Task: estimate the r2SCAN result for bixbyite Ga2O3.
Answer: Ga–O nearest-neighbor distance 1.93 Å

Task: estimate the r2SCAN result for the strontium platinum germanide Sr3Pt4Ge2 (space group C2/m).
Answer: Pt–Ge nearest-neighbor distance 2.45 Å and Sr–Pt nearest-neighbor distance 3.13 Å

Task: estimate the r2SCAN+rVV10 result for C11H11F5O3S (space group P-1).
Answer: C–H nearest-neighbor distance 1.08 Å, C–O nearest-neighbor distance 1.22 Å, smallest carbon–carbon separation d_min 1.36 Å and S–F nearest-neighbor distance 1.60 Å

Q: What does r2SCAN give for intermetallic Sr2CaSn2 (space group C2/m)?
A: The smallest tin–tin separation d_min is 2.99 Å, the Ca–Sn nearest-neighbor distance is 3.16 Å and the Sr–Sn nearest-neighbor distance is 3.39 Å.

Task: estimate the r2SCAN+rVV10 result for Rb2LiBS3 (space group C2).
Answer: B–S nearest-neighbor distance 1.81 Å, Li–S nearest-neighbor distance 2.37 Å and Rb–S nearest-neighbor distance 3.24 Å

Q: What does r2SCAN+rVV10 give for the rubidium dysprosium bismuth telluride Rb3Dy2BiTe6 (space group C2/m)?
A: The Dy–Te nearest-neighbor distance is 3.10 Å, the Bi–Te nearest-neighbor distance is 3.15 Å and the Rb–Te nearest-neighbor distance is 3.59 Å.

Q: What does r2SCAN give for intermetallic Y6RhCu5 (space group Cmmm)?
A: The Y–Rh nearest-neighbor distance is 2.97 Å and the Y–Cu nearest-neighbor distance is 2.98 Å.

Task: estimate the r2SCAN+rVV10 result for C24H24N10O2Pd (space group P-1).
Answer: O–H nearest-neighbor distance 0.98 Å, N–H nearest-neighbor distance 1.02 Å, C–H nearest-neighbor distance 1.08 Å, C–N nearest-neighbor distance 1.31 Å, smallest carbon–carbon separation d_min 1.39 Å and Pd–N nearest-neighbor distance 1.98 Å

Q: What does r2SCAN give for intermetallic Sr2Pt2Al (space group C2/c)?
A: The Pt–Al nearest-neighbor distance is 2.54 Å and the Sr–Pt nearest-neighbor distance is 3.17 Å.

Task: estimate the r2SCAN+U result for the mercury nickel cobalt fluoride HgNiCoF6 (space group P-31c).
Answer: Ni–F nearest-neighbor distance 2.01 Å, Co–F nearest-neighbor distance 2.04 Å and Hg–F nearest-neighbor distance 2.32 Å

Task: estimate the r2SCAN+rVV10 result for La8Sb3Te4S (space group R-3m).
Answer: La–S nearest-neighbor distance 3.06 Å, La–Sb nearest-neighbor distance 3.18 Å and La–Te nearest-neighbor distance 3.24 Å

Q: What does r2SCAN+rVV10 give for HgCdBr4 (space group P-4m2)?
A: The Cd–Br nearest-neighbor distance is 2.61 Å and the Hg–Br nearest-neighbor distance is 2.64 Å.